DFT results

DFT (r2SCAN) predicts that LaNiPN (space group P4/nmm) has a reflectivity for light of wavelength 450 nm of 33 %, a reflectivity for light of wavelength 550 nm of 29 %, a reflectivity for light of wavelength 633 nm of 25 % and a reflectivity for light of wavelength 650 nm of 25 %.